crystal & space group & case & method & remark & ¹⁷⁷Hf HFC principal value A$_{ii}$ (lowest in magnitude) [MHz] & principal component of A(¹⁷⁷Hf) with the second-largest magnitude [MHz] & ¹⁷⁷Hf principal hyperfine coupling constant (largest in magnitude) [MHz] \\
\hline
HfZrO$_{4}$ & Pc & defect pair of La at the Zr position and Ti at the Hf position, polar orthorhombic phase, Hf and Zr in alternate (001) planes, charge 0, spin 1/2, about C1 symmetry, nucleus: Hf with 7 O at 2.01 to 2.32 Å, 2.14 Å from the atom with the most spin & HSE06 & a lower, rearranged state exists; the isotropic part lacks core polarization & 1.19 & -5.50 & -5.96 \\
ferroelectric orthorhombic HfO$_{2}$ & - & Lu at the Hf position, charge +1, spin 1, about C1 symmetry, nucleus: Hf with 7 O at 2.05 to 2.21 Å, 2.16 Å from the atom with the most spin & HSE06 & a lower, rearranged state exists; the electron may be partly the host's own; the isotropic part lacks core polarization & -9.99 & -10.7 & -11.4 \\